First-principles data

CdPb3Se2Te2 (space group No. 160), [11-20], [1-100] shear strain component = +2.25%; GGA-PBEsol; ⟨dNN⟩ 2.996 Å; minimum distance from Se to its nearest neighbors 2.844 Å; longest center-to-vertex distance in the Se coordination polyhedron 3.071 Å
W2MoGe2Si4 (space group Cm); GGA-PBE; V/N 14.3 A^3/atom
As2GaIn4Sb3 (space group No. 160); PET-OMAD-S (machine-learned potential); lowest ω_opt(Γ) (< 0 if imaginary) 25.97 cm^-1
ReS4W, nanosheet; r²SCAN; workfunction 4.19 eV